Computed values

hybrid DFT (HSE06) run on Al2SbAs [P-4m2], Li on Al's site, an ordered alloy (remark: may be too deep) finished: emission width at 300 K (hole capture at charge -2) = 0.25 eV
DD-RSH-CAM run on InAl3As4 [P-43m], Sn on Al's site, an ordered alloy (remark: a lower state may be missing; a charge may not be stable; this method missed its lab check on levels) finished: emission width at 300 K (hole capture at charge 0) = 0.25 eV
hybrid DFT (HSE06) run on normal spinel magnesium aluminum oxide, Pd_{Al} defect finished: emission width at 300 K (hole capture at charge -1) = 0.77 eV
DD-RSH-CAM run on hexagonal cadmium(II) sulfide, Re_{Cd} defect finished: emission width at 300 K (electron capture at charge +2) = 0.32 eV
DD-RSH-CAM run on MgZnO2 [Pmc21], Ru_{Zn} defect, atomically ordered alloy finished: emission width at 300 K (hole capture at charge 0) = 0.82 eV
DD-RSH-CAM run on silicon carbodiimide nitride (Si2CN4) [Aea2], Ru_{C} defect finished: emission width at 300 K (hole capture at charge -1) = 0.88 eV
DD-RSH-CAM run on Ga3AlP4 [P-43m], Fe_{Al} defect, atomically ordered alloy (remark: this method missed its lab check on levels) finished: emission width at 300 K (electron capture at charge 0) = 0.21 eV
DD-RSH-CAM run on Al7BN8 [Cm], Ni_{Al} defect, ordered alloy, Wyckoff position 4b, coordinated by 4 N at an average distance of 1.90 Å (remark: this method missed its lab check on levels) finished: emission width at 300 K (electron capture at charge 0) = 0.72 eV
hybrid DFT (HSE06) run on luzonite Ga3AlAs4 [P-43m], Ni_{i} defect, atomically ordered alloy (remark: a lower state may be missing; this method missed its lab check on levels) finished: emission width at 300 K (electron capture at charge +1) = 0.24 eV